At the r2SCAN+rVV10//rev-vdW-DF2 level, CH₃CH on Al-terminated D0₂₃-ZrAl₃(110) (remark: the same calculation in rev-vdW-DF2 missed its lab check) shows a formation energy with CH₄(g) and H₂(g) as reference states of 1.29 eV. According to r2SCAN+rVV10//rev-vdW-DF2, CH2 adsorbed on Si-terminated TaSi2(10-12) precovered with 7.9 CH3 per nm² (1.53 nm² cell) (remark: the same calculation in rev-vdW-DF2 missed its lab check on clean surfaces; the surface itself rearranges; an adsorbed state may be short-lived; the layer has a lower arrangement that the search missed) has a formation energy with CH₄(g) and H₂(g) as reference states of 0.73 eV and an E_ads − E_ads(clean surface), positive if weaker of 0.16 eV. At the optB88-vdW//rev-vdW-DF2 level, atomic H on the (111) facet of Rh precovered with 2.5 N,N′-dimethylacetamidinate ligands per square nanometre (1.57 nm² cell, Me-amd: N,N'-dimethylacetamidinate) (remark: the same calculation in rev-vdW-DF2 missed its lab check on clean surfaces) shows a formation energy relative to H₂(g) of -0.44 eV. At the r2SCAN+rVV10//rev-vdW-DF2 level, HCO/Ru(0001) with 2.5 acac nm⁻² preadsorbed (1.59 nm² cell, acac: acetylacetonate) (remark: the same calculation in rev-vdW-DF2 missed its lab check on clean surfaces; an adsorbed state may be short-lived) shows a formation energy taking CH₄(g), H₂O(g) and H₂(g) as reference states of 1.32 eV.